Crystal  Symmetry  Functional  Remark  Result
Na₄Au₂PBi  Amm2  DFT (r2SCAN)  -  atomic volume 24 Å3/atom
NbPd  Pmma  DFT (r2SCAN)  -  ΔE_f -0.3 eV atom⁻¹
KSbF₆  Fm3̄m  hybrid DFT (HSE06)  doubtful: two programs disagree under PBEsol  K-site bond length averaged over the 6 nearest neighbours 2.655 Å
Na2TiCrS4  P2/m  DFT (r2SCAN)  -  ΔE_f -1.4 eV atom⁻¹